Relaxed structures from a DFT study of these cases:
- trihydrido(trimethylamine)aluminium adsorbed on a full inhibitor layer of aniline (bound by aniline → C6H6N* + ½ H2; 5.4 per nm²) on bare Cu(111)
- the reaction AlH3(NMe3) → AlH3* + NMe3* (AlH3(NMe3) = trihydrido(trimethylamine)aluminium) at a full inhibitor layer of aniline (bound by aniline → C6H6N* + ½ H2; 5.4 per nm²) on bare Cu(111)
- the reaction AlH3(NMe3) → AlH2(NMe3)* + H* (AlH3(NMe3) = trihydrido(trimethylamine)aluminium) at a full inhibitor layer of aniline (bound by aniline → C6H6N* + ½ H2; 5.4 per nm²) on bare Cu(111)
- the reaction [C6H5N]H* + AlH3(NMe3) → [C6H5N]AlH2(NMe3)* + H2 (AlH3(NMe3) = trihydrido(trimethylamine)aluminium) at a full inhibitor layer of aniline (bound by aniline → C6H6N* + ½ H2; 5.4 per nm²) on bare Cu(111)
- trihydrido(trimethylamine)aluminium adsorbed on a full inhibitor layer of aniline (bound by aniline → C6H6N* + ½ H2; 5.4 per nm²), less one molecule per cell, on bare Cu(111)
- the reaction AlH3(NMe3) → AlH2(NMe3)* + H* (AlH3(NMe3) = trihydrido(trimethylamine)aluminium) at a full inhibitor layer of aniline (bound by aniline → C6H6N* + ½ H2; 5.4 per nm²), less one molecule per cell, on bare Cu(111)
- the reaction [C6H6N]* + AlH3(NMe3) → H* + [C6H6N]AlH2(NMe3) (AlH3(NMe3) = trihydrido(trimethylamine)aluminium) at a full inhibitor layer of aniline (bound by aniline → C6H6N* + ½ H2; 5.4 per nm²), less one molecule per cell, on bare Cu(111)
- the reaction AlH3(NMe3) → AlH3* + NMe3* (AlH3(NMe3) = trihydrido(trimethylamine)aluminium) at a full inhibitor layer of aniline (bound by aniline → C6H6N* + ½ H2; 5.4 per nm²), less one molecule per cell, on bare Cu(111)

They can include metastable forms and reference structures, such as a clean host or a free molecule. Learned potentials proposed many of the starting structures, and made any amorphous part.

A slab (AlC51Cu108H60N9), relaxed in r2SCAN+rVV10 with the first 54 atoms held:
229
Lattice="13.0813 0 0 -6.5407 11.3288 0 0 0 30" pbc="T T F"
Cu 2.907 0 6
Cu 7.267 0 6
Cu 11.628 0 6
Cu 0.727 1.259 6
Cu 5.087 1.259 6
Cu 9.448 1.259 6
Cu -1.454 2.518 6
Cu 2.907 2.518 6
Cu 7.267 2.518 6
Cu 0.727 3.776 6
Cu 5.087 3.776 6
Cu 9.448 3.776 6
Cu -1.454 5.035 6
Cu 2.907 5.035 6
Cu 7.267 5.035 6
Cu -3.634 6.294 6
Cu 0.727 6.294 6
Cu 5.087 6.294 6
Cu -1.454 7.553 6
Cu 2.907 7.553 6
Cu 7.267 7.553 6
Cu -3.634 8.811 6
Cu 0.727 8.811 6
Cu 5.087 8.811 6
Cu -5.814 10.07 6
Cu -1.453 10.07 6
Cu 2.907 10.07 6
Cu 1.454 0 8.056
Cu 5.814 0 8.056
Cu 10.174 0 8.056
Cu -0.727 1.259 8.056
Cu 3.634 1.259 8.056
Cu 7.994 1.259 8.056
Cu 1.454 2.518 8.056
Cu 5.814 2.518 8.056
Cu 10.174 2.518 8.056
Cu -0.727 3.776 8.056
Cu 3.634 3.776 8.056
Cu 7.994 3.776 8.056
Cu -2.907 5.035 8.056
Cu 1.454 5.035 8.056
Cu 5.814 5.035 8.056
Cu -0.727 6.294 8.056
Cu 3.634 6.294 8.056
Cu 7.994 6.294 8.056
Cu -2.907 7.553 8.056
Cu 1.454 7.553 8.056
Cu 5.814 7.553 8.056
Cu -5.087 8.811 8.056
Cu -0.727 8.811 8.056
Cu 3.634 8.811 8.056
Cu -2.907 10.07 8.056
Cu 1.454 10.07 8.056
Cu 5.814 10.07 8.056
Cu 8.681 0.003 10.066
Cu 6.526 1.211 10.092
Cu 2.171 1.283 10.145
Cu 10.897 1.259 10.101
Cu 4.346 2.503 10.09
Cu 8.713 2.522 10.085
Cu 10.894 3.747 10.093
Cu 2.183 3.78 10.115
Cu 6.489 3.75 10.097
Cu 0.016 5.044 10.08
Cu 4.327 5.007 10.138
Cu 8.742 4.996 10.13
Cu -2.225 6.278 10.096
Cu 2.192 6.318 10.125
Cu 6.561 6.274 10.09
Cu 0.024 7.544 10.13
Cu 4.37 7.542 10.081
Cu -2.192 8.793 10.074
Cu 2.175 8.801 10.077
Cu -0.041 10.045 10.13
Cu 4.386 10.042 10.067
Cu -4.354 10.057 10.117
Cu -6.519 11.321 10.1
Cu -2.23 11.307 10.13
Cu -0.023 2.475 10.164
Cu 8.721 7.546 10.153
Cu 6.54 8.749 10.168
Cu -1.434 5.037 12.027
Cu -1.44 7.503 12.042
Cu 2.915 10.16 11.979
Cu 11.629 0.011 12.068
Cu 5.083 1.22 12.071
Cu 9.414 1.226 12.086
Cu 7.253 2.446 12.066
Cu 0.716 3.763 12.079
Cu 7.253 4.929 12.059
Cu 5.123 6.252 12.058
Cu 3.026 7.664 12.133
Cu 7.262 10.019 12.084
Cu 2.824 0.081 12.208
Cu -1.455 2.535 12.248
Cu 2.957 2.612 12.18
Cu 9.428 3.664 12.23
Cu 2.85 5.166 12.188
Cu 9.439 6.215 12.237
Cu 0.705 6.3 12.242
Cu -3.615 8.794 12.173
Cu 0.795 8.799 12.168
Cu 5.153 8.822 12.232
Cu -1.55 10.037 12.16
Cu 0.673 11.307 12.233
Cu 0.69 1.243 12.289
Cu 5.112 3.743 12.25
Cu 7.278 7.439 12.292
N 3.955 3.321 13.837
N 1.89 6 13.825
N 3.888 8.615 13.768
N -2.628 9.376 13.833
N 0.545 10.055 13.76
N 1.821 0.758 13.891
N 10.753 3.308 13.866
H 7.337 4.22 13.926
N 8.383 6.751 13.879
H -1.514 6.877 13.981
H 3.405 9.492 13.974
H -0.344 9.592 13.954
H 3.501 4.195 14.102
H -2.362 4.312 14.057
H 2.327 6.891 14.059
H 7.135 9.667 14.096
H 5.165 0.898 14.212
H 2.277 1.618 14.19
H 0.722 3.591 14.235
H -4.294 7.615 14.238
H -3.062 10.234 14.168
H 5.104 6.25 14.314
H 11.596 0.784 14.382
H 8.335 0.97 14.55
C 7.618 4.639 14.901
C -1.688 7.375 14.943
C 4.327 2.713 15.047
C 8.151 5.928 14.994
C 4.286 8.124 15.022
C -2.257 8.653 14.984
C -5.632 10.117 15.045
C 1.074 10.33 15.037
C 1.518 0.046 15.062
C 4.935 1.457 15.125
C 10.887 2.688 15.118
C 0.969 4.15 15.144
C 1.555 5.413 15.053
C 4.887 6.874 15.186
C 8.205 0.229 15.338
C 11.366 1.38 15.268
H 0.415 8.454 15.843
H 7.007 2.851 15.902
C 7.418 3.846 16.02
H -0.929 5.699 16.031
H 3.605 9.881 16.049
C -1.357 6.69 16.102
C 0.865 9.411 16.073
H 3.581 4.352 16.219
H 10.229 4.43 16.187
C 1.836 6.097 16.247
H 2.289 7.079 16.202
H 6.77 8.428 16.155
C 4.047 8.899 16.164
C 7.225 9.407 16.212
C 1.869 0.574 16.316
C 4.059 3.383 16.252
C 10.619 3.424 16.282
C 8.475 6.389 16.279
C -2.475 9.213 16.251
H -2.931 10.192 16.317
C 5.262 0.903 16.354
H 2.352 1.541 16.365
H 0.24 2.608 16.419
C 0.688 3.589 16.377
H -4.18 7.377 16.39
H -0.815 11.257 16.393
C 11.612 0.858 16.528
C 5.206 6.413 16.453
H 5.669 5.445 16.557
H 5.47 11.186 16.615
C 8.522 0.546 16.651
H 8.928 1.524 16.868
C 7.726 4.332 17.286
C -1.573 7.265 17.35
C 8.257 5.61 17.405
C 4.361 8.429 17.428
C -2.133 8.534 17.411
C 1.202 9.724 17.378
C -5.507 9.944 17.448
C 5 1.581 17.539
C 4.397 2.832 17.476
C 10.869 2.901 17.542
C 1.548 5.532 17.479
C -4.926 11.205 17.488
C 0.974 4.27 17.556
C 4.939 7.175 17.585
C 11.381 1.614 17.674
C 1.755 10.965 17.677
H 7.548 3.722 18.162
H 1.026 8.991 18.159
H -1.319 6.718 18.251
H 4.159 9.058 18.289
H 1.899 0.324 18.435
H 4.178 3.391 18.381
H 10.671 3.518 18.413
H 8.518 6.004 18.381
H 1.783 6.09 18.38
H -2.326 9.006 18.369
H 7.39 9.379 18.355
H 5.261 1.127 18.489
H 0.74 3.817 18.512
H 5.202 6.796 18.566
H 11.609 1.199 18.651
H 2.025 11.218 18.696
H 8.615 2.248 19.606
H 6.978 2.62 20.184
H 9.913 4.727 20.258
C 7.914 2.122 20.432
H 7.728 1.054 20.59
H 7.302 5.18 20.916
H 10.451 2.233 21.121
Al 8.77 4.725 21.384
N 8.482 2.728 21.654
C 9.776 2.089 21.963
H 9.639 1.018 22.146
H 6.603 3.027 22.544
C 7.546 2.535 22.779
H 10.204 2.56 22.848
H 7.369 1.468 22.948
H 9.231 5.151 22.861
H 7.968 2.986 23.675

A slab (AlC51Cu108H60N9), relaxed in r2SCAN+rVV10 with the first 54 atoms held:
229
Lattice="13.0813 0 0 -6.5407 11.3288 0 0 0 30" pbc="T T F"
Cu 2.907 0 6
Cu 7.267 0 6
Cu 11.628 0 6
Cu 0.727 1.259 6
Cu 5.087 1.259 6
Cu 9.448 1.259 6
Cu -1.454 2.518 6
Cu 2.907 2.518 6
Cu 7.267 2.518 6
Cu 0.727 3.776 6
Cu 5.087 3.776 6
Cu 9.448 3.776 6
Cu -1.454 5.035 6
Cu 2.907 5.035 6
Cu 7.267 5.035 6
Cu -3.634 6.294 6
Cu 0.727 6.294 6
Cu 5.087 6.294 6
Cu -1.454 7.553 6
Cu 2.907 7.553 6
Cu 7.267 7.553 6
Cu -3.634 8.811 6
Cu 0.727 8.811 6
Cu 5.087 8.811 6
Cu -5.814 10.07 6
Cu -1.453 10.07 6
Cu 2.907 10.07 6
Cu 1.454 0 8.056
Cu 5.814 0 8.056
Cu 10.174 0 8.056
Cu -0.727 1.259 8.056
Cu 3.634 1.259 8.056
Cu 7.994 1.259 8.056
Cu 1.454 2.518 8.056
Cu 5.814 2.518 8.056
Cu 10.174 2.518 8.056
Cu -0.727 3.776 8.056
Cu 3.634 3.776 8.056
Cu 7.994 3.776 8.056
Cu -2.907 5.035 8.056
Cu 1.454 5.035 8.056
Cu 5.814 5.035 8.056
Cu -0.727 6.294 8.056
Cu 3.634 6.294 8.056
Cu 7.994 6.294 8.056
Cu -2.907 7.553 8.056
Cu 1.454 7.553 8.056
Cu 5.814 7.553 8.056
Cu -5.087 8.811 8.056
Cu -0.727 8.811 8.056
Cu 3.634 8.811 8.056
Cu -2.907 10.07 8.056
Cu 1.454 10.07 8.056
Cu 5.814 10.07 8.056
Cu 8.681 0.001 10.06
Cu 6.529 1.208 10.084
Cu 2.17 1.28 10.135
Cu 10.896 1.252 10.095
Cu 4.345 2.5 10.081
Cu 8.715 2.52 10.084
Cu 6.487 3.747 10.09
Cu 10.892 3.743 10.087
Cu 2.181 3.777 10.105
Cu 0.013 5.042 10.073
Cu 4.323 5.003 10.129
Cu 8.744 4.993 10.13
Cu -2.229 6.274 10.091
Cu 2.19 6.316 10.118
Cu 6.56 6.269 10.084
Cu 0.023 7.543 10.127
Cu 4.367 7.538 10.075
Cu 8.718 7.54 10.149
Cu -2.195 8.788 10.066
Cu 2.17 8.798 10.077
Cu -0.041 10.041 10.125
Cu 4.385 10.036 10.064
Cu -4.354 10.052 10.11
Cu -6.521 11.317 10.093
Cu -2.231 11.303 10.118
Cu -0.026 2.47 10.15
Cu 6.536 8.741 10.16
Cu 5.083 1.214 12.05
Cu 7.255 4.922 12.05
Cu -1.437 5.039 12.019
Cu 5.119 6.247 12.042
Cu -1.445 7.498 12.033
Cu 2.917 10.157 11.977
Cu 11.63 0.005 12.062
Cu 9.414 1.223 12.078
Cu 7.253 2.445 12.061
Cu 0.711 3.758 12.057
Cu 3.023 7.66 12.127
Cu -1.557 10.029 12.14
Cu 7.257 10.011 12.063
Cu 2.82 0.078 12.195
Cu -1.455 2.528 12.231
Cu 2.957 2.61 12.166
Cu 5.11 3.739 12.234
Cu 9.43 3.663 12.24
Cu 2.84 5.162 12.18
Cu 9.43 6.216 12.242
Cu 0.7 6.299 12.234
Cu -3.618 8.788 12.167
Cu 0.786 8.798 12.178
Cu 5.147 8.816 12.231
Cu 0.675 11.307 12.225
Cu 0.689 1.239 12.272
Cu 7.272 7.433 12.289
N 3.958 3.328 13.824
N 10.765 3.311 13.847
N 1.879 5.994 13.823
N 3.883 8.596 13.772
N -2.623 9.372 13.827
N 0.544 10.063 13.756
N 1.817 0.757 13.876
H 7.236 4.271 13.933
N 8.36 6.768 13.89
H -2.316 4.315 14.039
H -1.514 6.872 13.997
H 2.319 6.884 14.049
H 3.394 9.472 13.97
H -0.367 9.65 13.957
H 3.501 4.201 14.085
H 7.136 9.662 14.088
H 5.181 0.914 14.213
H 2.272 1.618 14.173
H -4.31 7.627 14.25
H -3.057 10.233 14.157
H 0.705 3.59 14.251
H 11.606 0.785 14.377
H 5.108 6.243 14.354
H 8.339 0.978 14.539
C 7.575 4.658 14.9
C 1.512 0.049 15.048
C 4.323 2.723 15.038
C 8.132 5.937 15
C -1.689 7.377 14.953
C 4.284 8.124 15.032
C -2.257 8.657 14.983
C -5.634 10.117 15.035
C 1.078 10.342 15.034
C 4.937 1.47 15.122
C 10.896 2.691 15.101
C 1.542 5.416 15.053
C 0.954 4.153 15.154
C 4.89 6.879 15.215
C 8.207 0.243 15.332
C 11.37 1.383 15.258
H 0.417 8.471 15.849
H 6.997 2.849 15.877
C 7.416 3.838 16.005
H 3.591 9.895 16.029
H -0.923 5.716 16.058
C -1.354 6.706 16.119
C 0.865 9.43 16.076
C 4.038 3.391 16.239
H 3.555 4.357 16.201
H 10.24 4.437 16.155
C 1.827 6.108 16.243
H 2.278 7.09 16.191
H 6.779 8.429 16.151
C 4.039 8.918 16.162
C -2.474 9.229 16.244
C 7.228 9.41 16.204
C 1.859 0.583 16.3
H 2.338 1.552 16.344
C 10.623 3.43 16.261
C 8.489 6.372 16.287
H -2.924 10.21 16.301
C 5.263 0.923 16.355
H 0.231 2.621 16.444
C 0.678 3.601 16.393
H -4.162 7.356 16.408
H -0.798 11.286 16.399
C 11.601 0.863 16.523
C 5.209 6.439 16.491
C 8.501 0.575 16.646
H 5.676 5.473 16.612
H 5.455 11.191 16.615
H 8.895 1.557 16.863
C 7.787 4.281 17.27
C 8.315 5.56 17.399
C -1.564 7.295 17.361
C 4.352 8.471 17.432
C -2.128 8.564 17.41
C 1.176 9.763 17.384
C -5.507 9.953 17.438
C 4.983 1.598 17.538
C 4.362 2.838 17.466
C 10.851 2.907 17.524
C 1.544 5.551 17.479
C -4.931 11.217 17.473
C 0.969 4.29 17.566
C 4.936 7.222 17.607
C 11.355 1.619 17.664
C 1.714 11.01 17.681
H 7.696 3.618 18.122
H 0.984 9.041 18.17
H -1.297 6.762 18.265
H 4.144 9.113 18.281
H 7.392 9.392 18.347
H 1.889 0.343 18.418
H 4.108 3.391 18.365
H 10.628 3.515 18.394
H 8.633 5.926 18.37
H 1.778 6.118 18.374
H -2.31 9.051 18.362
H 5.261 1.156 18.487
H 0.736 3.842 18.525
H 11.55 1.202 18.646
H 5.196 6.866 18.596
H 1.927 11.3 18.703
H 5.943 4.328 19.472
H 7.672 2.115 19.949
H 6.823 5.656 20.243
C 6.026 4.926 20.379
H 5.078 5.443 20.562
H 5.164 2.478 20.801
H 9.073 4.296 20.806
Al 8.104 3.066 21.164
N 6.355 4.051 21.522
C 5.274 3.064 21.713
H 4.331 3.573 21.939
H 5.538 2.399 22.535
H 8.328 2.353 22.583
H 7.327 5.57 22.599
C 6.506 4.869 22.741
H 5.583 5.424 22.942
H 6.736 4.218 23.583

A slab (AlC45Cu108H54N8), relaxed in r2SCAN+rVV10 with the first 54 atoms held:
216
Lattice="13.0813 0 0 -6.5407 11.3288 0 0 0 30" pbc="T T F"
Cu 2.907 0 6
Cu 7.267 0 6
Cu 11.628 0 6
Cu 0.727 1.259 6
Cu 5.087 1.259 6
Cu 9.448 1.259 6
Cu -1.454 2.518 6
Cu 2.907 2.518 6
Cu 7.267 2.518 6
Cu 0.727 3.776 6
Cu 5.087 3.776 6
Cu 9.448 3.776 6
Cu -1.454 5.035 6
Cu 2.907 5.035 6
Cu 7.267 5.035 6
Cu -3.634 6.294 6
Cu 0.727 6.294 6
Cu 5.087 6.294 6
Cu -1.454 7.553 6
Cu 2.907 7.553 6
Cu 7.267 7.553 6
Cu -3.634 8.811 6
Cu 0.727 8.811 6
Cu 5.087 8.811 6
Cu -5.814 10.07 6
Cu -1.453 10.07 6
Cu 2.907 10.07 6
Cu 1.454 0 8.056
Cu 5.814 0 8.056
Cu 10.174 0 8.056
Cu -0.727 1.259 8.056
Cu 3.634 1.259 8.056
Cu 7.994 1.259 8.056
Cu 1.454 2.518 8.056
Cu 5.814 2.518 8.056
Cu 10.174 2.518 8.056
Cu -0.727 3.776 8.056
Cu 3.634 3.776 8.056
Cu 7.994 3.776 8.056
Cu -2.907 5.035 8.056
Cu 1.454 5.035 8.056
Cu 5.814 5.035 8.056
Cu -0.727 6.294 8.056
Cu 3.634 6.294 8.056
Cu 7.994 6.294 8.056
Cu -2.907 7.553 8.056
Cu 1.454 7.553 8.056
Cu 5.814 7.553 8.056
Cu -5.087 8.811 8.056
Cu -0.727 8.811 8.056
Cu 3.634 8.811 8.056
Cu -2.907 10.07 8.056
Cu 1.454 10.07 8.056
Cu 5.814 10.07 8.056
Cu 6.539 1.207 10.099
Cu 10.896 1.229 10.069
Cu 2.175 1.282 10.113
Cu -0.004 2.486 10.1
Cu 4.352 2.5 10.086
Cu 8.714 2.516 10.063
Cu 2.173 3.779 10.103
Cu 6.491 3.753 10.094
Cu 10.904 3.763 10.068
Cu 4.317 5.003 10.133
Cu 8.732 5.04 10.09
Cu 0.009 5.061 10.085
Cu -2.21 6.295 10.106
Cu 2.187 6.315 10.135
Cu 6.552 6.286 10.089
Cu 4.357 7.54 10.093
Cu -2.182 8.801 10.078
Cu 2.175 8.797 10.109
Cu 4.39 10.027 10.092
Cu -4.364 10.059 10.115
Cu -0.023 10.051 10.148
Cu -6.52 11.317 10.105
Cu -2.222 11.308 10.123
Cu 2.153 11.322 10.072
Cu -4.359 7.563 10.155
Cu 0.031 7.559 10.16
Cu 6.528 8.745 10.181
Cu 7.256 4.944 12.039
Cu 5.107 6.231 12.048
Cu 2.947 10.137 12.012
Cu 5.105 1.216 12.071
Cu 9.454 1.272 12.08
Cu 7.283 2.47 12.057
Cu 11.597 2.49 12.098
Cu 2.952 2.588 12.146
Cu 0.671 3.745 12.056
Cu 9.465 3.738 12.091
Cu -1.48 5.008 12.064
Cu -1.429 7.516 12.078
Cu 7.227 9.999 12.101
Cu 5.087 11.323 12.094
Cu 2.8 0.094 12.156
Cu 0.673 1.28 12.233
Cu 5.111 3.741 12.244
Cu 2.793 5.102 12.183
Cu -3.604 6.271 12.234
Cu 2.988 7.602 12.179
Cu -3.592 8.826 12.168
Cu -1.495 10.051 12.157
Cu 7.271 0.002 12.252
Cu 0.693 6.32 12.25
Cu 7.298 7.42 12.297
Cu 0.795 8.832 12.251
Cu 5.13 8.764 12.303
N 1.831 0.779 13.821
N 3.974 3.281 13.809
H 8.174 4.138 13.796
N -2.62 9.624 13.779
H -0.569 4.193 13.936
N 1.631 5.773 13.902
N 8.49 6.817 13.905
N 3.969 8.208 13.866
N 0.751 10.158 13.86
H -5.287 9.502 14.017
H -3.063 10.516 14.004
H 3.374 4.054 14.105
H 5.343 5.841 14.051
H 9.472 0.417 14.151
H 2.237 1.636 14.188
H 3.516 9.06 14.193
H -0.172 9.861 14.171
H 6.257 1.887 14.276
H 2.265 6.489 14.25
H -1.555 7.167 14.283
H -4.279 7.711 14.277
C 8.357 4.539 14.802
C -5.68 10.109 14.838
C 1.154 0.146 14.873
C -0.118 4.372 14.917
C 4.365 2.626 14.996
C 1.016 5.189 15.016
C 8.483 5.92 14.982
C 5.015 6.277 15
C 4.319 7.49 15.022
C -2.263 9.075 15.02
C 1.488 10.398 15.028
C 5.572 1.935 15.124
C 2.59 11.263 15.069
C -1.712 7.798 15.162
H 8.378 2.58 15.646
C 8.454 3.64 15.85
H 6.547 8.417 15.827
H -1.633 3.237 15.905
C 6.733 9.482 15.878
C 0.766 0.866 16.01
C -0.733 3.829 16.035
H 0.974 1.924 16.061
C 3.548 2.729 16.13
H 2.624 3.288 16.055
H 5.899 4.68 16.116
H -2.888 10.839 16.093
C 5.349 5.611 16.171
H 0.25 9.122 16.233
C -2.476 9.839 16.183
C 1.072 9.823 16.242
C 9.751 0.257 16.27
H 10.596 0.934 16.257
C 5.955 1.406 16.35
C 1.517 5.428 16.309
C 8.667 6.371 16.3
C 3.978 8.01 16.28
H 3.467 8.959 16.329
H 6.915 0.919 16.439
H 2.393 6.054 16.426
C -1.406 7.296 16.418
H -1.022 6.292 16.504
H 8.771 7.435 16.485
C 0.095 0.243 17.049
C 6.329 10.217 16.985
C 8.662 4.1 17.144
C 3.923 2.182 17.347
C -0.218 4.067 17.306
C 0.915 4.869 17.426
C 8.753 5.472 17.354
C 5 6.14 17.41
C -2.142 9.342 17.432
C 1.671 10.17 17.441
C 5.138 1.519 17.468
C 4.312 7.348 17.45
C 2.742 11.062 17.47
C -1.612 8.061 17.56
H 5.783 9.733 17.784
H -0.204 0.835 17.909
H 8.738 3.402 17.97
H 3.262 2.276 18.202
H -0.702 3.654 18.182
H 5.26 5.609 18.318
H -2.298 9.961 18.308
H 9.752 0.006 18.408
H 5.443 1.093 18.417
H 1.335 5.075 18.405
H 8.919 5.85 18.356
H 4.021 7.786 18.4
H 1.295 9.732 18.359
H -1.36 7.667 18.538
H -4.841 9.374 18.591
H 7.363 7.853 18.884
H -3.955 7.953 19.164
C -4.898 8.493 19.228
H 6.755 10.544 20.097
H 2.779 0.008 20.159
H 5.86 9.03 20.398
N -5.118 8.912 20.627
C 6.694 9.659 20.728
H -2.324 9.163 20.926
H 7.099 7.059 21.178
Al -3.586 10.121 21.193
H 8.86 7.189 21.423
C 7.912 7.72 21.494
H 6.539 9.963 21.761
H 7.754 8.031 22.526
H -3.974 10.407 22.72

A slab (AlC45Cu108H54N8), relaxed in r2SCAN+rVV10 with the first 54 atoms held:
216
Lattice="13.0813 0 0 -6.5407 11.3288 0 0 0 30" pbc="T T F"
Cu 2.907 0 6
Cu 7.267 0 6
Cu 11.628 0 6
Cu 0.727 1.259 6
Cu 5.087 1.259 6
Cu 9.448 1.259 6
Cu -1.454 2.518 6
Cu 2.907 2.518 6
Cu 7.267 2.518 6
Cu 0.727 3.776 6
Cu 5.087 3.776 6
Cu 9.448 3.776 6
Cu -1.454 5.035 6
Cu 2.907 5.035 6
Cu 7.267 5.035 6
Cu -3.634 6.294 6
Cu 0.727 6.294 6
Cu 5.087 6.294 6
Cu -1.454 7.553 6
Cu 2.907 7.553 6
Cu 7.267 7.553 6
Cu -3.634 8.811 6
Cu 0.727 8.811 6
Cu 5.087 8.811 6
Cu -5.814 10.07 6
Cu -1.453 10.07 6
Cu 2.907 10.07 6
Cu 1.454 0 8.056
Cu 5.814 0 8.056
Cu 10.174 0 8.056
Cu -0.727 1.259 8.056
Cu 3.634 1.259 8.056
Cu 7.994 1.259 8.056
Cu 1.454 2.518 8.056
Cu 5.814 2.518 8.056
Cu 10.174 2.518 8.056
Cu -0.727 3.776 8.056
Cu 3.634 3.776 8.056
Cu 7.994 3.776 8.056
Cu -2.907 5.035 8.056
Cu 1.454 5.035 8.056
Cu 5.814 5.035 8.056
Cu -0.727 6.294 8.056
Cu 3.634 6.294 8.056
Cu 7.994 6.294 8.056
Cu -2.907 7.553 8.056
Cu 1.454 7.553 8.056
Cu 5.814 7.553 8.056
Cu -5.087 8.811 8.056
Cu -0.727 8.811 8.056
Cu 3.634 8.811 8.056
Cu -2.907 10.07 8.056
Cu 1.454 10.07 8.056
Cu 5.814 10.07 8.056
Cu 6.539 1.206 10.1
Cu 10.894 1.226 10.069
Cu 2.173 1.278 10.114
Cu -0.005 2.482 10.101
Cu 4.352 2.497 10.086
Cu 8.712 2.512 10.062
Cu 2.171 3.775 10.104
Cu 6.49 3.752 10.099
Cu 10.903 3.76 10.068
Cu 4.315 5 10.133
Cu 8.73 5.037 10.091
Cu 0.006 5.057 10.086
Cu -2.213 6.291 10.108
Cu 2.185 6.311 10.134
Cu 6.551 6.281 10.091
Cu 4.355 7.536 10.092
Cu -2.183 8.798 10.079
Cu 2.172 8.794 10.11
Cu 4.387 10.024 10.092
Cu -4.364 10.056 10.115
Cu -6.522 11.314 10.104
Cu -2.223 11.305 10.124
Cu 2.152 11.319 10.072
Cu -4.359 7.56 10.157
Cu 0.029 7.556 10.161
Cu 6.527 8.742 10.177
Cu -0.024 10.048 10.15
Cu 5.106 6.225 12.048
Cu 2.943 10.135 12.012
Cu 5.105 1.213 12.07
Cu 9.454 1.27 12.081
Cu 7.286 2.472 12.063
Cu 11.596 2.486 12.098
Cu 2.952 2.583 12.146
Cu 0.669 3.74 12.057
Cu 9.464 3.735 12.09
Cu 7.261 4.939 12.051
Cu -1.481 5.003 12.067
Cu -1.431 7.511 12.079
Cu 7.226 9.997 12.095
Cu 5.085 11.319 12.092
Cu 2.799 0.092 12.16
Cu 0.671 1.275 12.238
Cu 5.112 3.736 12.244
Cu 2.79 5.096 12.182
Cu -3.606 6.262 12.239
Cu 2.983 7.598 12.173
Cu -3.589 8.825 12.168
Cu -1.496 10.048 12.16
Cu 7.271 0.003 12.252
Cu 0.689 6.316 12.25
Cu 7.294 7.416 12.29
Cu 0.791 8.832 12.258
Cu 5.128 8.76 12.294
N 1.824 0.777 13.828
N 3.974 3.269 13.81
N -2.616 9.623 13.788
H -0.535 4.133 13.948
H 8.248 4.127 13.894
N 1.635 5.764 13.897
N 8.49 6.823 13.898
N 3.965 8.206 13.853
N 0.753 10.17 13.864
H 5.325 5.828 14.049
H -5.325 9.504 13.97
H -3.061 10.515 14.009
H 9.498 0.398 14.138
H 3.374 4.042 14.105
H 2.234 1.631 14.197
H 2.265 6.484 14.241
H -4.287 7.73 14.246
H 3.515 9.06 14.18
H -0.174 9.888 14.178
H 6.252 1.856 14.255
H -1.546 7.171 14.29
C -5.684 10.094 14.819
C 1.174 0.124 14.886
C -0.086 4.335 14.926
C 8.379 4.576 14.886
C 4.379 2.626 14.998
C 1.028 5.179 15.017
C 8.472 5.966 15.008
C 4.995 6.27 14.995
C 4.31 7.489 15.011
C -2.27 9.073 15.03
C 1.5 10.405 15.03
C 5.584 1.928 15.115
C 2.616 11.252 15.061
C -1.717 7.795 15.172
H 8.414 2.661 15.829
H 6.55 8.384 15.779
H -1.565 3.166 15.93
C 6.76 9.442 15.863
C 8.463 3.732 15.981
C 0.841 0.812 16.061
H 1.065 1.866 16.137
C 3.584 2.755 16.145
H 2.662 3.319 16.079
C -0.683 3.786 16.052
H 5.864 4.672 16.121
H -2.905 10.831 16.108
H 10.666 0.882 16.234
C 5.317 5.606 16.17
C -2.495 9.829 16.195
C 1.081 9.844 16.25
C 9.8 0.229 16.254
C 5.989 1.421 16.342
C 1.522 5.448 16.306
C 8.617 6.482 16.307
C 3.974 8.019 16.264
H 3.48 8.976 16.307
H 0.242 9.162 16.252
H 6.947 0.93 16.421
H 2.379 6.1 16.416
C -1.428 7.283 16.426
H 8.706 7.555 16.445
H -1.042 6.279 16.51
C 6.423 10.141 17.015
C 0.211 0.161 17.11
C -0.172 4.048 17.32
C 8.62 4.257 17.259
C 3.985 2.236 17.366
C 0.937 4.884 17.43
C 8.689 5.639 17.404
C 4.961 6.14 17.405
C 4.292 7.358 17.44
C -2.182 9.32 17.444
C 1.705 10.177 17.442
C 5.2 1.571 17.476
C 2.798 11.042 17.461
C -1.651 8.04 17.572
H 5.899 9.654 17.827
H -0.043 0.713 18.009
H 8.69 3.6 18.118
H 3.345 2.37 18.232
H -0.639 3.624 18.2
H 5.213 5.608 18.315
H -2.344 9.942 18.317
H 5.538 1.179 18.428
H 1.354 5.112 18.406
H 8.825 6.076 18.388
H 4.006 7.81 18.385
H 1.338 9.74 18.365
H 3.301 11.282 18.39
H -1.409 7.631 18.547
H -5.077 9.396 19.002
H 6.255 7.836 19.427
H -3.92 8.244 19.71
C -4.589 9.084 19.926
H 5.439 10.432 19.946
H 7.323 6.676 20.248
H -4.014 9.918 20.325
C 6.684 7.554 20.387
N 7.472 8.685 20.918
H 5.884 7.315 21.087
Al 6.227 10.241 21.332
H 0.75 0.051 21.709
H -4.256 7.446 21.981
C 8.139 8.278 22.172
H 5.369 9.607 22.528
H -4.386 9.125 22.57
H 7.385 7.975 22.897
